{"formula": "AuCsMgSe2", "sg": "Cmme", "xc": "DD-PBE0", "computed band gap [eV]": 3.6}
{"formula": "Si3Sn", "sg": "Cm", "xc": "rev-vdW-DF2", "computed band gap [eV]": 0.5}
{"formula": "pyrochlore indium disilicate", "xc": "r2SCAN meta-GGA", "computed band gap [eV]": 2.7}
{"formula": "BaGePd2", "sg": "R-3m", "xc": "HSEsol", "computed band gap [eV]": 0.0}
{"formula": "Al3NPAs", "sg": "Imm2", "xc": "HSE06 hybrid DFT", "computed band gap [eV]": 1.2}
{"formula": "CuIn2AsTe2", "sg": "I-4m2", "xc": "M08-SO", "computed band gap [eV]": 1.8}
{"formula": "CaNb2Ir2", "sg": "I4/mmm", "xc": "PBEsol+DMFT", "computed band gap [eV]": 0.0}
{"formula": "Br4CdZn", "sg": "P222_1", "xc": "DD-RSH-CAM", "computed band gap [eV]": 5.6}
{"formula": "Cu2NbTa3W2", "sg": "Pmm2", "xc": "HISS+SOC", "computed band gap [eV]": 0.0}
{"formula": "HKTe", "sg": "P1", "xc": "HISS", "remark": "doubtful", "computed band gap [eV]": 1.3}
{"formula": "Al2Ga2N3P", "sg": "Cmm2", "xc": "r²SCAN0", "computed band gap [eV]": 1.7}
{"formula": "O6SrW2", "sg": "C2/m", "case": "-0.5% biaxial strain in the (001) plane", "xc": "DFT-LDA", "computed band gap [eV]": 1.3}
{"formula": "AsB4P2Sb", "sg": "P-4m2", "case": "-4.5% uniaxial strain along [001], other dimensions held", "xc": "HSE06 hybrid DFT", "computed band gap [eV]": 1.1}
{"formula": "gallium nitride", "case": "-1.2% uniaxial strain along [1-100]", "xc": "N12-SX", "computed band gap [eV]": 3.4, "experimental value": "unstrained GaN (wurtzite, P63mc): band gap = 3.39 eV (298 K)"}
{"formula": "Ca4TaNbN6", "sg": "C2", "xc": "HISS", "computed band gap [eV]": 2.7}
{"formula": "AuBaMg2Si", "sg": "I4mm", "xc": "HSE06 hybrid DFT", "computed band gap [eV]": 0.0}